A full inhibitor layer of 1,3-dimethylimidazol-2-ylidene (bound by IMe → C5H7N2* + ½ H2) on clean TiN(100) (lateral cell area 1.78 nm², 3.4 molecules per square nanometre) was studied in optB88-vdW//r²SCAN+rVV10 (remark: r2SCAN+rVV10 missed its lab check on layers' densities and losses), where its total reaction energy of the layer divided by its number of molecules equals -1.53 eV and its ΔE for re-adding the most weakly bound molecule to the layer equals -1.43 eV.
Within PBEsol at r²SCAN's lattice, a H–N defect pair (H$_\text{i}$–N$_\text{Te}$) in zinc-blende ZnTe (charge 0, C3v symmetry, local vibrational mode: the 3rd highest of 5, 2-fold degenerate) is found to have a harmonic frequency calculated in the 64-atom host supercell with one k-point of 477 cm⁻¹.
Within DD-PBE0 on HSE06 geometries, an O vacancy (V$_\text{O}$) in m-ZrO$_{2}$ (charge -1, spin 1/2, on the O site with 4 Zr at a mean 2.21 Å, about C1 symmetry, nucleus: Zr with 6 O at 2.10 to 2.29 Å, with the most spin) (remark: not checked against measurements) is found to have a C$_{Q}$(⁹¹Zr) of -28.8 MHz.
Within PBEsol ΔSCF on r²SCAN+rVV10 geometries, an F atom (in F5Mo; bonded to Mo; F-Mo 1.91 Å) of the adsorbed product of the step N-H* + MoF6 → N-MoF5* + HF on β-Si$_{3}$N$_{4}$(0001) slab terminated by 6.0 NH$_{2}$ and 6.0 NH per square nanometer of surface (adsorbate coverage of 0.67 per nm²) (remark: not checked against measurements; the product may have lower forms; less sure, as electrons probably drifted into a level that the hole pulls down) is found to have a chemical shift ΔE$_{b}$ of the fluorine 1s binding energy relative to fluorine bonded to molybdenum in MoF$_{6}$ vapour of -6.27 eV.
Within r²SCAN on r²SCAN+rVV10 geometries, a surface In atom (bonded to 4 O and 2 F; 1.2 Å below the surface's top heavy atom; one of 3 alike) of bixbyite In$_{2}$O$_{3}$(111) fluorinated to 3.4 bridge-bonded F atoms nm⁻² is found to have an initial-state Bader charge of In (no core hole) of 1.99 e and a q$_{Bader}$(In) with the core hole (hole charge included) of 2.42 e.
the reaction of B(OH)$_{2}$–OB(OH)$_{2}$ (model compound for B$_{2}$O$_{3}$) with HF and the H$_{3}$O⁺ ion that cleaves the B–O linkage in water (reactants plus 3 explicit H2O, preformed etchant complex conc. 1 M, associative mechanism) was studied in ωB97M-V/SMD//B3LYP-D4 (remark: this method missed its lab check), where its E$_{elec}$(PC) rel. to isolated reactants equals -51.9 kJ mol⁻¹.
The reaction [C6H6N]* + MoCl5 → Cl* + [C6H6N]MoCl4 at a full inhibitor layer of aniline (bound by aniline + OH* → C6H6N* + H2O; 3.9 per nm²), less one molecule per cell, on amorphous Ta$_{2}$O$_{5}$ with 4.7 OH/nm² (slab cell with a surface area of 1.27 nm²) was studied in optB88-vdW//r²SCAN+rVV10 (remark: not checked against measurements; in the adsorbed product the ligand only bridges to the surface; one patch of a glass that a learned potential made; the slab has a lower form), where its reaction energy from the separated reactants to the adsorbed products equals -0.59 eV.
A N dopant on a F site (N$_\text{F}$) in rutile MgF$_{2}$ was studied in r²SCAN (remark: the spin is unsure), where its no. of unpaired e⁻ (charge +3) equals 1, its no. of unpaired e⁻ (charge +2) equals 0.0, its no. of unpaired e⁻ (charge +1) equals 1, its no. of unpaired e⁻ (charge 0) equals 2, its no. of unpaired e⁻ (charge -1) equals 1 and its no. of unpaired e⁻ (charge -2) equals 0.0.
Within scalar-relativistic MP2, a free pair of neutral silicon and molybdenum atoms (lowest-energy state found, classical scattering from the repulsive branch, as a function of c.m. collision energy) (remark: not checked against measurements; less sure, as one determinant describes the pair poorly) is found to have a transport cross-section σ$_{tr}$ at E = 100 eV of 3.74 Å², a transport cross-section σ$_{tr}$ at E = 300 eV of 2.25 Å², a transport cross-section σ$_{tr}$ at E = 1000 eV of 1.10 Å² and a transport cross-section σ$_{tr}$ at E = 3000 eV of 0.525 Å².
A surface Si atom (bonded to Cl and 2 Si, and to C of the adsorbate; 1.8 Å below the adsorbate-free surface's top heavy atom) beside reacted CF3COOH (inserted into a surface Si-Si bond) on Cl-terminated Si(100)-(2×1) (one Cl per dimer atom) (adsorbate coverage of 0.85 per nm²) was studied in PBEsol ΔSCF on r²SCAN+rVV10 geometries (remark: other products may be lower), where its Si 2p3/2 binding energy (referenced to the vacuum level of the adsorbate-free surface, calibrated to one measured line) equals 106.00 eV and its Si 2p3/2 CLS relative to the substrate component equals 1.00 eV.
an isolated slab with 8 metal-atom layers built from bulk ferroelectric Pca21 Hf$_{0.5}$Zr$_{0.5}$O$_{2}$ in the (101) orientation (P ∥ c, alternating Hf/Zr planes, 5 H$_{2}$O(ads)/37 Å² on each face) was studied in r²SCAN+rVV10 (remark: not checked against measurements), where its energy of the parent bulk crystal relative to the bulk monoclinic (P21/c) phase equals 38.7 meV per cation.
Within PBE0-D3(BJ)//ωB97X-D3(BJ), the dipolar dissociation (DD) channel e⁻ + BHCl$_{2}$ → Cl⁻ + [BHCl]⁺ + e⁻ (gas phase) (remark: not checked against measurements) is found to have an E$_{th}$ (thermochemical, 0 K) of 9.35 eV.
rock-salt-structured MgO with Mg-site Sr substitution (8 in 16 f.u.) (single stress-free SQS cell, P1, axes a$_{pc}$ ≤ b$_{pc}$ ≤ c$_{pc}$) was studied in LDA (remark: the same calculation in r2SCAN+rVV10 missed its lab check), where its soft TO mode frequency for E ∥ a equals 201 cm⁻¹, its wavenumber of the soft transverse optical phonon polarised along b equals 184 cm⁻¹, its frequency of the soft mode polarized along c equals 101 cm⁻¹, its Δε$_{soft}$/ε$_{ion}$ along a equals 0.10, its soft-mode dielectric strength normalised to the sum over all polar phonons (E ∥ b) equals 0.08 and its Δε$_{soft}$/ε$_{ion}$ along c equals 0.08.
Y$_{3}$PbC (Pm-3m, cubic) (structure optimized with r2SCAN) was studied in HSE06 + Boltzmann transport with a constant relaxation time (remark: the same calculation in r2SCAN missed its lab check on Hall coefficients for a constant mean free path), where its low-field Hall coefficient R$_{0}$ at T = 295 K equals -9.64 ×10⁻¹⁰ m³/C.
the gas-phase reaction Zr(NMe2)3(OMe) → ZrH(NMe2)3 + HCHO was studied in r²SCAN-D4//PBE0-D3(BJ) (remark: not checked against measurements), where its 298 K reaction enthalpy equals 257.7 kJ mol⁻¹.
Within transition-state theory on HSE06-D3(BJ)//r²SCAN+rVV10, HfCl4 adsorbed on a-Si$_{2}$N$_{2}$O (NH$_{2}$: 1.7 nm⁻², OH: 3.4 nm⁻², NH: 3.4 nm⁻²) (1.18 nm² surface unit cell, gas-phase pressure of 10 Pa) (remark: not checked against measurements; includes a surface proton's move; one patch of a glass that a learned potential made; the slab has a lower form) is found to have a log10(equilibrium coverage) of the molecularly adsorbed species at 250 °C, as a fraction of sites and with reactions neglected of 0.0.
Mg in an interstitial position (Mg$_\text{i}$) in cubic GaAs was studied in r²SCAN, where its QTAIM charge of the Mg atom with the defect in the +2 charge state equals 1.64 e.
the twin boundary in MoP (WC-type, twin plane (41-53)) was studied in r²SCAN (remark: not checked against measurements), where its specific grain boundary energy equals 1.928 J/m^2 and its interface excess volume per area equals 0.31 Å.
Within r²SCAN, a Zn atom (bonded to 4 O; 2.87 Å from the defect) at an O vacancy holding one H (charge -1; as H on metal; the missing O was bonded to 3 In and 1 Zn; nearest metals In at 1.7 Å, In at 2.3 Å, In at 2.5 Å, In at 2.5 Å and Zn at 3.5 Å) in non-crystalline In-Zn oxide of metal composition In:Zn = 1:1 (remark: such values missed their lab check; a learned potential made the glass; it may ionize in a larger cell; metals trap two of the electrons, and in HSE06 such forms are almost never as stable as charge +1) is found to have a C_Q(⁶⁷Zn) of 29.0 MHz and an electric field gradient asymmetry parameter of 0.36.
Within CCSD(T)//ωB97X-D3(BJ), the I⁻ + RhI$_{2}$⁺ (rearranged) ion-pair channel of gas-phase RhI$_{3}$ under electron impact (remark: not checked against measurements; some of this molecule's thresholds have a large triples correction; a ground state's spin is unsure) is found to have an E$_{th}$ (thermochemical, 0 K) of 7.56 eV.
L10 PdCd was studied in RPBE (remark: not checked against measurements), where its resistivity–mean free path product for transport along a, constant-λ approximation equals 15.1 ×10⁻¹⁶ Ω m², its product of bulk resistivity and electron mean free path for current along c, with constant mean free path equals 8.96 ×10⁻¹⁶ Ω m² and its directionally averaged resistivity–mean free path product, constant-λ approximation equals 12.3 ×10⁻¹⁶ Ω m².
Within transition-state theory on optB88-vdW//r²SCAN+rVV10, the reaction W(CO)6 → W(CO)5* + CO at a full inhibitor layer of (dimethylamino)trimethylsilane (bound by SiMe3(NMe2) + H* → SiC3H9* + C2H7N; 2.7 per nm²) on amorphous Al2O3 with 7.2 OH per nm² (1.11 nm² cell, gas at 10 Pa) (remark: not checked against measurements; one patch of a glass that a learned potential made; the slab has a lower form; with estimated vibrations) is found to have a k$_{B}$ T² d ln k/dT for the reaction from the adsorbed state at 250 °C of 2.96 eV, a log10 of the rate constant from the adsorbed state in s⁻¹ at 250 °C of -16.3, a lg(k$_{rev}$/s⁻¹), T = 250 °C of 10.3 and a log10 of the reactive sticking coefficient at 250 °C of -25.9.
Within scalar-relativistic LDA, an isolated pair of neutral Ar and Hg atoms (lowest electronic state found, relative to the separate atoms) (remark: not checked against measurements) is found to have a V(r = 2.2 Å) of 1.854 eV, a V(r = 2.4 Å) of 0.880 eV, a V(r = 2.6 Å) of 0.381 eV, a V(r = 2.8 Å) of 0.133 eV, a V(r = 3 Å) of 0.016 eV and a V(r = 3.25 Å) of -0.040 eV.
Within ωB97M-V//ωB97X-D3(BJ), BiOF⁺ → BiO⁺ + F (gas phase) (remark: not checked against measurements) is found to have a reaction energy for dissociation at 0 K of 2.31 eV.
Within transition-state theory on rev-vdW-DF2//r²SCAN+rVV10, the reaction Hf(OtBu)4 → Hf(OtBu)3* + OtBu* (Hf(OtBu)4 = tetrakis(tert-butoxo)hafnium) at a full inhibitor layer of acetic acid (bound by AcOH → C2H3O2* + ½ H2; 7.6 per nm²) on bare (0001) face of ruthenium (1.57 nm² surface unit cell, gas-phase pressure of 10 Pa) (remark: not checked against measurements; a surface atom is drawn up, over an unknown barrier; from a constrained structure, not a true saddle; the final products' energy is unknown; the inhibitors move aside, over an unknown barrier; with estimated vibrations) is found to have a base-10 logarithm of the per-site net rate in s⁻¹ at 150 °C, assuming no competing reactions of -90.1, a base-10 logarithm of the per-site net rate in s⁻¹ at 250 °C, assuming no competing reactions of -73.9 and a base-10 logarithm of the per-site net rate in s⁻¹ at 350 °C, assuming no competing reactions of -62.9.
the gas-phase dissociative ionization e⁻ + Mg(vinyl)2 → Mg(vinyl) + C2H3⁺ + 2 e⁻ was studied in CCSD(T)//ωB97X-D3(BJ) (remark: not checked against measurements), where its E$_{th}$ (thermochemical, 0 K) equals 11.74 eV.
Within r²SCAN + a Boltzmann size-effect model, A15 Mo$_{3}$Ge (monocrystalline with (110) top facet, current flow along [001], zero surface specularity) (remark: not checked against measurements; its bulk resistivity comes from a calculation that missed its lab check) is found to have a line resistivity at 295 K (5 nm CD, aspect ratio 1) of 34.6 μΩ cm, a line resistivity at 295 K (10 nm CD, aspect ratio 1) of 24.5 μΩ cm and a line resistivity at 295 K (20 nm CD, aspect ratio 1) of 19.5 μΩ cm.
Within rev-vdW-DF2//r²SCAN+rVV10, HfCl4 adsorbed on a full inhibitor layer of HCOOH (bound by HCOOH + OH* → CHO2* + H2O; 4.1 per nm²), less one molecule per cell, on amorphous SiO$_{2}$ with 4.1 OH/nm² (slab cell with a surface area of 1.45 nm²) (remark: not checked against measurements; one patch of a glass that a learned potential made; the slab has a lower form) is found to have a non-dissociative adsorption energy (negative if bound) of -0.89 eV.
A surface Ti atom (bonded to 5 O, and to F of the adsorbate; 0.7 Å below the adsorbate-free surface's top heavy atom; one of 2 alike) beside reacted MoF6 (split into F5Mo (on O and Ti) and F (on Ti)) on clean anatase TiO$_{2}$(101) surface (adsorbate coverage of 0.86 per nm²) was studied in PBEsol ΔSCF on r²SCAN+rVV10 geometries (remark: its lab check passed, but had no case like this; its calibration, in a metal, may not carry over; other products may be lower; less sure for a transition metal in a compound), where its Ti 2p3/2 binding energy (referenced to the vacuum level of the adsorbate-free surface, calibrated to one measured line) equals 462.95 eV.
The reaction HfCp(NMe2)3 → Hf(C5H5)(NMe2)2* + NMe2* (HfCp(NMe2)3 = (cyclopentadienyl)tris(dimethylamido)hafnium) at a full inhibitor layer of isopropanol (bound by iPrOH → C3H7O* + ½ H2; 4.0 per nm²), less one molecule per cell, on bare (110) face of tungsten (slab cell with a surface area of 1.48 nm²) was studied in rev-vdW-DF2//r²SCAN+rVV10 (remark: not checked against measurements; a product has no bond to the surface, and might desorb; the inhibitors move aside, over an unknown barrier), where its reaction energy from the separated reactants to the adsorbed products equals 0.98 eV.
the reaction O$_{2}$CH(g) → CO$_{2}$(g) + H(g) (parent molecule: the neutral radical of the formato ligand) was studied in r²SCAN-D4//ωB97X-D3(BJ) (remark: not checked against measurements), where its BDE at 0 K equals -0.32 eV.
Within r²SCAN-D4//ωB97X-D3(BJ), gaseous Co(EtCp)2 (name: bis(ethylcyclopentadienyl)cobalt) (remark: the double hybrid and the other functionals disagree) is found to have a vertical IE of 5.19 eV and an adiabatic IP of 4.96 eV.